Calculated properties

PBE predicts that CaCo4As3 (space group P4/mmm, No. 123) has a density ρ of 6.81 g/cc, a ΔE vs. competing phases of 29 meV/atom, a crystal binding energy relative to isolated atoms of 4.28 eV per atom and a N(E_F) of 0.54 per eV per atom.
r²SCAN predicts that NbPdSi (space group Pnma, No. 62) has a density ρ of 8.36 g/cc, a ΔE vs. competing phases of -19 meV/atom, a crystal binding energy relative to isolated atoms of 5.78 eV per atom and a N(E_F) of 0.55 per eV per atom.
PBE predicts that Ti4TaSi3 (space group I4/mcm, No. 140) has a density ρ of 6.07 g/cc, a ΔE vs. competing phases of 38 meV/atom, a crystal binding energy relative to isolated atoms of 6.07 eV per atom and a N(E_F) of 0.69 per eV per atom.
r²SCAN+rVV10 gives Bi2TeCl (space group R-3m, No. 166) a density ρ of 7.06 g/cc, a ΔE vs. competing phases of 23 meV/atom, a crystal binding energy relative to isolated atoms of 2.74 eV per atom and a N(E_F) of 0.05 per eV per atom.
r²SCAN+U predicts that LiCo2CrO4 (space group C2/c, No. 15) has a density ρ of 5.46 g/cc and a ΔE vs. competing phases of 37 meV/atom.
PBEsol gives TiVAs2 (space group P-3m1) a density ρ of 6.47 g/cc and a N(E_F) of 0.80 per eV per atom.
r²SCAN+rVV10 gives Tl3VSe2S2 (space group Fmm2) a density ρ of 6.65 g/cc, a ΔE vs. competing phases of -1 meV/atom and a crystal binding energy relative to isolated atoms of 3.62 eV per atom.
r²SCAN predicts that Gd2Th4O11 (space group Cm, No. 8) has a density ρ of 9.13 g/cc, a ΔE vs. competing phases of 46 meV/atom and a crystal binding energy relative to isolated atoms of 7.72 eV per atom.
PBEsol gives BaFe2P2 (space group I4/mmm, No. 139) a density ρ of 6.02 g/cc and a N(E_F) of 0.50 per eV per atom.
r²SCAN predicts that Li2MgCl4 (space group Imma, No. 74) has a density ρ of 2.12 g/cc, a ΔE vs. competing phases of -4 meV/atom and a crystal binding energy relative to isolated atoms of 3.55 eV per atom.
PBE gives LiSrBi (space group P63/mmc, No. 194) a density ρ of 5.62 g/cc, a ΔE vs. competing phases of 12 meV/atom and a crystal binding energy relative to isolated atoms of 2.75 eV per atom.
r²SCAN+U gives Rb2CoO3 (space group Cmcm, No. 63) a density ρ of 3.87 g/cc and a ΔE vs. competing phases of -35 meV/atom.
r²SCAN predicts that Zr3ON3I (space group Cmcm, No. 63) has a density ρ of 6.01 g/cc, a ΔE vs. competing phases of 64 meV/atom and a crystal binding energy relative to isolated atoms of 6.50 eV per atom.
r²SCAN+U gives Cr2VMoO8 (space group Imm2, No. 44) a density ρ of 5.12 g/cc and a ΔE vs. competing phases of 41 meV/atom.
r²SCAN+rVV10 gives GaV2Cl7 (space group R-3, No. 148) a density ρ of 2.95 g/cc, a ΔE vs. competing phases of 34 meV/atom and a crystal binding energy relative to isolated atoms of 3.79 eV per atom.
r²SCAN gives TaMoB2 (space group Amm2) a density ρ of 11.53 g/cc, a ΔE vs. competing phases of -5 meV/atom, a crystal binding energy relative to isolated atoms of 7.20 eV per atom and a N(E_F) of 0.37 per eV per atom.